Calculated properties

| crystal | space group | theory | remark | ΔH_mix relative to CdTe (F-43m) and MgTe (F-43m) [meV/atom] |
|---|---|---|---|---|
| Mg3CdTe4 | P-43m, No. 215 | hybrid DFT (HSE06) | doubtful: it includes the strain energy of another functional's geometry | 0.938 |
| MgCd3Te4 | P-43m, No. 215 | AM05 | doubtful: it includes the strain energy of another functional's geometry | 1.526 |